Computed values

Calculations on a Ga atom (bonded to 4 O; 2.70 Å from the defect) at an O vacancy with one H 2.9 Å away (charge -1; as H on metal; the missing O was bonded to 3 Ga; the metals nearest to the vacant site are Ga at 1.6 Å, Ga at 1.6 Å, Ga at 2.1 Å, Ga at 3.4 Å and Ga at 3.4 Å) in non-crystalline Ga-Zn oxide of metal composition Ga:Zn = 5:1 with HSE06 on r²SCAN geometries (remark: such values missed their lab check; a learned potential made the glass; metals trap two of the electrons; the sign means little, as η is near 1) yield a quadrupole coupling C_Q of ⁷¹Ga of -29.4 MHz.

With LAK on r²SCAN geometries, we obtain for a Ga atom (bonded to 4 O; to 5 O without the defect; 2.22 Å from the defect) at an O vacancy (charge +2; the missing O was bonded to 1 In and 2 Ga; nearest metals Ga at 2.2 Å, Ga at 2.3 Å, In at 2.5 Å, Ga at 2.8 Å and Ga at 3.6 Å) in amorphous In-Ga oxide (In:Ga = 1:1) (remark: such values missed their lab check; a learned potential made the glass) a quadrupole coupling C_Q of ⁷¹Ga of -30.0 MHz.

Calculations on a Ga atom (neighbours O at 1.86, 1.90 and 1.90 Å; H at 1.55 Å; nearest metal Ga at 2.77 Å; 1.55 Å from the defect) at interstitial H (charge -1; as H on metal; nearest metals Ga at 1.5 Å, Zn at 2.4 Å, Ga at 2.5 Å, Ga at 2.9 Å and Ga at 3.3 Å) in amorphous Ga-Zn oxide (Ga:Zn = 2:1) with r2SCAN meta-GGA (remark: such values missed their lab check; a learned potential made the glass; usually not the lowest form at this charge) yield a quadrupole coupling C_Q of ⁷¹Ga of -27.0 MHz and a field-gradient asymmetry η of 0.40.

With HSE06 on r²SCAN geometries, we obtain for a Ga atom (bonded to 4 O; 3.52 Å from the defect) at an O vacancy (charge 0; the missing O was bonded to 3 Ga; nearest metals Ga at 1.2 Å, Ga at 1.7 Å, Ga at 3.0 Å, Zn at 3.1 Å and Ga at 3.5 Å) in non-crystalline In–Ga–Zn oxide with [In]:[Ga]:[Zn] = 1:4:1 (remark: such values missed their lab check; a learned potential made the glass) a quadrupole coupling C_Q of ⁷¹Ga of 22.9 MHz.

With LAK on r²SCAN geometries, we obtain for a Ga atom (bonded to 4 O; 2.80 Å from the defect) at an O vacancy (charge 0; the missing O was bonded to 3 In and 1 Ga; nearest metals In at 1.7 Å, In at 2.3 Å, Ga at 2.5 Å, Ga at 2.8 Å and In at 2.8 Å) in amorphous In-Ga-Zn oxide (In:Ga:Zn = 2:3:1) (remark: such values missed their lab check; a learned potential made the glass; the sign means little, as η is near 1) a quadrupole coupling C_Q of ⁷¹Ga of 20.3 MHz.

Calculations on a Ga atom (bonded to 4 O; 3.09 Å from the defect) at an O vacancy (charge +2; the missing O was bonded to 2 Ga and 1 Zn; nearest metals Zn at 2.1 Å, Ga at 2.1 Å, Ga at 2.5 Å, Ga at 3.1 Å and Ga at 3.7 Å) in non-crystalline Ga-Zn oxide of metal composition Ga:Zn = 1:1 with LAK on r²SCAN geometries (remark: such values missed their lab check; a learned potential made the glass; includes a lasting rearrangement of the glass; the sign means little, as η is near 1) yield a quadrupole coupling C_Q of ⁷¹Ga of 16.4 MHz.

Calculations on a Ga atom (bonded to 4 O; to 5 O without the defect; 2.49 Å from the defect) at interstitial H (charge -1; as a hydroxyl; nearest metals Ga at 2.3 Å, Ga at 2.5 Å, Ga at 2.5 Å, Ga at 2.6 Å and In at 3.0 Å) in non-crystalline In-Ga oxide of metal composition In:Ga = 1:2 with r2SCAN meta-GGA (remark: such values missed their lab check; a learned potential made the glass; metals trap two of the electrons, and in HSE06 such forms are almost never as stable as charge +1; includes a lasting rearrangement of the glass) yield a quadrupole coupling C_Q of ⁷¹Ga of 21.2 MHz and a field-gradient asymmetry η of 0.22.

Calculations on a Ga atom (neighbours O at 1.87, 1.90, 2.00 and 2.12 Å; H at 1.57 Å; nearest metal Ga at 3.00 Å; 1.57 Å from the defect) at interstitial H (charge -1; as H on metal; nearest metals Ga at 1.6 Å, Ga at 2.3 Å, Ga at 2.4 Å, Ga at 2.8 Å and Ga at 3.0 Å) in amorphous In-Ga oxide (In:Ga = 1:5) with r2SCAN meta-GGA (remark: such values missed their lab check; a learned potential made the glass; usually not the lowest form at this charge) yield a quadrupole coupling C_Q of ⁷¹Ga of -27.4 MHz and a field-gradient asymmetry η of 0.38.

Calculations on a Ga atom (bonded to 4 O; 3.39 Å from the defect) at an O vacancy holding two H (charge +2; as one H on metal and a hydroxyl; the missing O was bonded to 1 Ga and 3 Zn; nearest metals Ga at 1.6 Å, Zn at 2.1 Å, Zn at 2.1 Å, Zn at 2.6 Å and In at 3.4 Å) in non-crystalline In–Ga–Zn oxide with [In]:[Ga]:[Zn] = 1:3:6 with LAK on r²SCAN geometries (remark: such values missed their lab check; a learned potential made the glass) yield a quadrupole coupling C_Q of ⁷¹Ga of -19.3 MHz.

Calculations on a Ga atom (bonded to 4 O; 3.53 Å from the defect) at an O vacancy (charge 0; the missing O was bonded to 2 In and 1 Zn; nearest metals In at 1.9 Å, Zn at 2.3 Å, Zn at 2.6 Å, In at 2.7 Å and Zn at 3.2 Å) in non-crystalline In–Ga–Zn oxide with [In]:[Ga]:[Zn] = 2:1:2 with HSE06 on r²SCAN geometries (remark: such values missed their lab check; a learned potential made the glass; it may ionize in a larger cell) yield a quadrupole coupling C_Q of ⁷¹Ga of 11.2 MHz.

Calculations on a Ga atom (bonded to 4 O; 3.88 Å from the defect) at an O vacancy with one H 2.1 Å away (charge -1; as H on metal; the missing O was bonded to 3 Ga; the metals nearest to the vacant site are Ga at 1.4 Å, Ga at 1.6 Å, Ga at 2.2 Å, Ga at 3.2 Å and Ga at 3.6 Å) in a-Ga$_2$O$_3$ with HSE06 on r²SCAN geometries (remark: such values missed their lab check; a learned potential made the glass; metals trap two of the electrons; the sign means little, as η is near 1) yield a quadrupole coupling C_Q of ⁷¹Ga of 25.7 MHz.

Calculations on a Ga atom (bonded to 4 O at 1.79 to 1.90 Å) in non-crystalline In–Ga–Zn oxide with [In]:[Ga]:[Zn] = 3:2:1 (defect-free quenched configuration #7) with HSE06 on r²SCAN geometries (remark: such values missed their lab check; a learned potential made the glass) yield a quadrupole coupling C_Q of ⁷¹Ga of -27.1 MHz.